DFT results

transition state in the aqueous cleavage of the Hf-N bond of HfF3-NHHf(OH)3 (a cluster model of the oxidised surface of a nitride of Hf) by OH⁻, 3 further explicit waters, etchant at 1 mol/L, hydrolysis; at this point: Hf-N breaks / ωB97M-V/SMD//B3LYP-D4 / Hf(central)–N(leaving) Wiberg index 0.07 / intrinsic atomic orbital partial charge on the central hafnium atom 1.88 e / IAO charge on the leaving N -1.02 e
reaction intermediate of aqueous Hf–N bond cleavage by HCl in HfF$_{3}$-NHHf(OH)$_{3}$, a molecular cluster representing the oxidized surface of Hf nitride, 3 further explicit waters, etchant at 1 mol/L, its parts already together, a path on which the metal first binds the new group; at this point: with the bond whole and a new group other than water on the metal / ωB97M-V/SMD//B3LYP-D4 / Hf(central)–N(leaving) Wiberg index 0.49 / intrinsic atomic orbital partial charge on the central hafnium atom 1.74 e / IAO charge on the leaving N -0.98 e